DFT results

We ran DFT-PBEsol on a random distribution of Al on the Si sublattice of nickel monosilicide (Pnma) (defect-to-lattice-site ratio 6.2:100, corresponding to 12% of the silicon positions) and found that its theoretical density is 6.02 g/cm3 and its volume change relative to the perfect crystal with the same number of lattice sites (uncertainty at least 0.5 percentage points) is 1.0 %.
We ran HSE06 (partly with r2SCAN force constants) + T-matrix and Boltzmann transport on Mn replacing Ga in beta-gallium oxide (octahedral Ga site, charge state +1, 3 unpaired electrons, no free-carrier scattering, 1×10²⁰ cm⁻³, direction-averaged) (remark: the same calculation in r2SCAN missed its lab check on dopants that give free carriers; the defect's scattering is probably a little low; leaves out scattering by the defect's spin or reorientation) and found that its phonon heat conductivity at a temperature of 200 K is 25.4 W/mK, its phonon heat conductivity at a temperature of 400 K is 11.3 W/mK and its phonon heat conductivity at a temperature of 600 K is 7.37 W/mK.